## Cu2Al3 [P-3m1], on the lattice of Pd2Al3
vdW-DF-cx results
electronic density of states near the Fermi level (within about 0.2 eV): 0.322 states/eV per atom

## C15 Al<sub>2</sub>Sc
r2SCAN results
electronic density of states near the Fermi level (within about 0.2 eV): 0.579 states/eV per atom